DFT results

Within B3LYP-D4/C-PCM, the second intermediate state on the reaction path for Si–Ge bond rupture by HF in water-solvated SiH₂(GeH₃)-GeH₃ (cluster model for SiGe) (6 further explicit waters, etchant at 1 mol/L, associative path; at this point: with the bond broken and a new group on the center) is found to have a r(Si–Ge_leaving) of 3.554 Å, a length of the new Si-F bond of 1.687 Å and a bond angle between the newly attached and departing groups of 164 degrees.
Within B3LYP-D4/C-PCM, the second transition state for Si–Ge bond cleavage in Si(OH)₂F-GeH₃ (SiGe cluster model) by HF in aqueous solution (3 further explicit waters, etchant at 1 mol/L, associative path; at this point: Si-Ge breaks) is found to have a r(Si–Ge_leaving) of 3.261 Å and a magnitude of the imaginary vibrational frequency of 107 cm-1.